Task: estimate the DFT-PBE result for the (110) surface of SrCO3 (space group Pnma) (11.2 Å film).
Answer: mean distance to the nearest neighbour 1.531 Å, distance between the film's outermost nuclei 11.00 Å and shortest distance between two atoms 1.272 Å

Q: What does DFT-PBE give for the (100) face of YSc2InN4 (space group I-4m2, #119) (9.4 Å film)?
A: The mean distance to the nearest neighbour is 2.228 Å, the distance between the film's outermost nuclei is 7.194 Å and the shortest distance between two atoms is 2.153 Å.

Task: estimate the DFT (r2SCAN) result for orthorhombic Ni2Si.
Answer: density of states within about 0.4 eV of the Fermi level 0.399 states/eV per atom

Task: estimate the DFT (LDA) result for ZnSiN2 (space group P3m1, #156).
Answer: mean electron effective mass 0.29 m_e